DFT-r2SCAN predicts that Pd5AuH4 (space group C2/m) has a C_abs/V of a small sphere in water (400–700 nm) of 23 μm²/μm³ and a C_abs/V of a small sphere in water (700–1350 nm) of 5.2 μm²/μm³.
DFT-r2SCAN predicts that tetragonal calcium cadmium fluoride (CaCd2F6) (space group P42/mnm) has a m_h* (ab plane) of 3.0 m_e and a hole effective mass along c of 3.8 m_e.
DFT-r2SCAN gives monoclinic intermetallic VRh4Pt2 (space group C2/m) a N(E_F) including spin-orbit coupling of 0.92 per eV per atom and a binding energy per atom relative to free atoms (SOC included) of 5.42 eV atom⁻¹.
DFT-r2SCAN predicts that A15 AlV3 has an unscreened plasma energy of the conduction electrons of 2.65 eV, a lowest bulk plasmon energy of 18.95 eV, an α_s (opaque sample) of 41 %, a daylight transmission at 10 nm thickness of 16 % and a mean ε2 over 800–2500 nm (interband only, no Drude term) of 44.
DFT-r2SCAN gives tetragonal ordered SrIn2.5Ga1.5 (space group P-4m2) a R(450 nm) of 64 %, a R(550 nm) of 59 %, a R(633 nm) of 60 % and a R(650 nm) of 60 %.
r2SCAN+rVV10 predicts that triclinic HgSe2·2NH3 (space group P-1) has an average volume per atom of 13.2 Å³/atom.
DFT-r2SCAN gives monoclinic intermetallic Ti2Pd8Zn (space group C2/m) a D(E_F) of 0.59 per eV per atom.
DFT-r2SCAN predicts that PdAu4Zn (space group C2/m) has a 4d orbital population per Pd atom (occupied states) of 9.5, an occupied Pd 4d band center relative to the Fermi level of -2.47 eV, a 5d orbital population per Au atom (occupied states) of 9.8, an occupied Au 5d band center relative to the Fermi level of -4.54 eV, a 3d orbital population per Zn atom (occupied states) of 10 and an occupied Zn 3d band center relative to the Fermi level of -7.66 eV.
DFT-r2SCAN gives trigonal potassium cobalt silver hydride (K2CoAgH6) (space group P-3m1) a mean Bader atomic volume of potassium of 22.3 Å^3, a mean Bader atomic volume of cobalt of 10.7 Å^3, a mean Bader atomic volume of silver of 24.9 Å^3 and a mean Bader atomic volume of hydrogen of 9.7 Å^3.
r2SCAN+rVV10 gives C3H10Cl2N2O4 (space group P-1) a single-crystal elastic constant C45 of 0.3 GPa, a single-crystal elastic constant C46 of -0.8 GPa and a single-crystal elastic constant C56 of -0.3 GPa.
r2SCAN+rVV10 gives orthorhombic lanthanum nickel selenide (La2NiSe) (space group Cmcm) a 5d orbital population per La atom (occupied states) of 2.2, an occupied La 5d band center relative to the Fermi level of -2.37 eV, a 4f orbital population per La atom (occupied states) of 0.2, an occupied La 4f band center relative to the Fermi level of -1.99 eV, a 3d orbital population per Ni atom (occupied states) of 8.9 and an occupied Ni 3d band center relative to the Fermi level of -1.66 eV.
DFT-r2SCAN gives orthorhombic intermetallic MgCo6Ga6 (space group Immm) a mean Bader atomic volume of magnesium of 5.9 Å^3, a mean Bader atomic volume of cobalt of 12.8 Å^3 and a mean Bader atomic volume of gallium of 15.1 Å^3.
r2SCAN+rVV10 shifted to the HSE06 gap predicts that monoclinic C11H11FN2O (space group P21) has a refractive index at 589 nm in a direction 39° from the a axis of 1.61, a refractive index n_b at 589 nm of 1.79 and a principal index of refraction at λ = 589 nm with vibration direction 44° from c of 1.90.
DFT-r2SCAN gives cubic strontium rhodium hafnium oxide (Sr2RhHfO6) (space group Fm-3m) a ΔE_f of -2.74 eV atom⁻¹.
r2SCAN+rVV10 shifted to the HSE06 gap predicts that trigonal SnTl2As2O6 (space group P-3m1) has a n_∞ of 2.13, a high-frequency dielectric constant ε_∞ of 4.54, a real refractive index (589 nm) of 2.21, a Δn(λ → ∞) of 0.106, a birefringence at a wavelength of 589 nm of 0.149 and an Abbe number of 19.
DFT-r2SCAN gives tetragonal ordered Ga0.5Al0.5 (space group I41/amd) a size of the Al NMR quadrupolar coupling C_Q of 0.585 MHz and an Al NQR frequency ν_NQR (highest line) of 0.176 MHz.
DFT-r2SCAN gives orthorhombic intermetallic V2RhPt5 (space group Pbam) a mean Bader atomic volume of vanadium of 9.2 Å^3, a mean Bader atomic volume of rhodium of 14.5 Å^3 and a mean Bader atomic volume of platinum of 16.7 Å^3.
r2SCAN shifted to the HSE06 gap gives orthorhombic cadmium phosphide (Cd7P10) (space group Fdd2) a n (E ∥ a, λ = 589 nm) of 3.99, a refractive index n_b at 589 nm of 3.94 and a refractive index n_c at 589 nm of 3.95.
DFT-r2SCAN gives B2 RuTa a R(450 nm) of 54 %, a R(550 nm) of 46 %, a R(633 nm) of 41 % and a R(650 nm) of 41 %.
DFT-r2SCAN predicts that tetragonal strontium palladium gold silicide (SrPdAuSi2) (space group I-4m2) has a C_abs/V of a small sphere in water (400–700 nm) of 26 μm²/μm³ and a C_abs/V of a small sphere in water (700–1350 nm) of 7.3 μm²/μm³.
DFT-r2SCAN gives tetragonal hafnium aluminum phosphide (Hf4AlP) (space group P4/mcc) a D(E_F) of 0.39 per eV per atom.
DFT-HSE06 predicts that triclinic C12H28N4O2P2 (space group P-1) has a calculated electronic band gap of 4.02 eV.
DFT-r2SCAN gives tetragonal calcium aluminum germanide (Ca2AlGe2) (space group P4/mbm) a reflectance trough wavelength of 700 nm and a minimum reflectance of the dip of 43 %.
r2SCAN+rVV10 predicts that monoclinic cesium rubidium silver phosphide (CsRbAgP) (space group P21/m) has an average net Bader charge per Cs atom of 0.69 e, an average net Bader charge per Rb atom of 0.73 e, an average net Bader charge per Ag atom of -0.20 e and an average net Bader charge per P atom of -1.23 e.
r2SCAN+rVV10 gives rhombohedral calcium lanthanum yttrium selenide (Ca4LaY3Se8) (space group R-3m) a mean Bader atomic volume of calcium of 13.7 Å^3, a mean Bader atomic volume of lanthanum of 22.4 Å^3, a mean Bader atomic volume of yttrium of 16.4 Å^3 and a mean Bader atomic volume of selenium of 34.3 Å^3.
DFT-r2SCAN predicts that Sc4Ru2RhSn (space group R-3m) has a C_abs/V of a small sphere in water (400–700 nm) of 16 μm²/μm³ and a C_abs/V of a small sphere in water (700–1350 nm) of 5.9 μm²/μm³.
DFT-r2SCAN gives beta-Li3Sb a ΔE_f of -0.73 eV atom⁻¹.
DFT-r2SCAN gives tetragonal strontium scandium nickel arsenide (Sr2ScNi3As4) (space group P-4m2) a size of the Sc NMR quadrupolar coupling C_Q of 5.93 MHz and a Sc NQR frequency ν_NQR (highest line) of 1.27 MHz.
DFT-r2SCAN predicts that Sc6Ag3Zn (space group P21/m) has a ΔE_f of -0.20 eV atom⁻¹.
r2SCAN+rVV10 gives monoclinic rubidium sodium uranium selenide (Rb3NaU3Se8) (space group C2/m) an effective hole mass parallel to b of 6.2 m_e and a m_h* along a of 8.8 m_e.
r2SCAN+rVV10 predicts that triclinic C14H32N2O8P2 (space group P-1) has a 2p orbital population per O atom (occupied states) of 4.5, an oxygen 2p band centre (filled states only, valence band top at zero) of -3.43 eV, a 2p orbital population per N atom (occupied states) of 4.2 and a nitrogen 2p band centre (filled states only, valence band top at zero) of -5.27 eV.
r2SCAN+rVV10 predicts that C6H15N3O7 (space group C2/c) has an average net Bader charge per C atom of 0.66 e, an average net Bader charge per H atom of 0.29 e, an average net Bader charge per O atom of -0.97 e and an average net Bader charge per N atom of -0.48 e.